wurtzite lithium bromide by PBE0 → computed direct gap E$_{g}$,dir 6.913 eV [lab value: LiBr (Fm-3m): band gap 7.9 eV]
Ga3AlN2As2 (space group P3m1) by PET-OMat-S (machine-learned potential) → formation energy from the elements -0.21 eV per atom
B2 Co1 Mn1 (space group Pmn2$_{1}$, No. 31) by MS2 → density of electronic states g(E) within roughly 0.2 eV on either side of the Fermi level 0.429 states/eV per atom, spin polarisation of the electronic states near the Fermi level -42.01 %, maximum local spin moment 1.931 μ_B
AgFeS2O8 (space group C2/m) by PBE+U → computed lowest unoccupied minus highest occupied band energy on the Brillouin-zone sampling grid (can exceed the band gap, 0 if smaller than 0.1 eV) 1.40 eV
Ge1 O4 Si1 (space group P1, No. 1), P1 order with 50% unlike pairs by GGA-PBEsol (remark: doubtful) → relative energy vs. P21 ordering -14.84 meV atom⁻¹
As1 B2 Sb1 (space group R3m, No. 160) by PET-OMAD-S (machine-learned potential) → formation energy from the elements 0.23 eV per atom
Si4 Ti1 V1 (space group F222, No. 22) by PET-OMat-S (machine-learned potential) → formation energy from the elements -0.52 eV per atom
Bi1 Cs2 F6 Tl1 (space group Fm-3m, No. 225) by DFT-LDA → average electron effective mass 0.41 m_0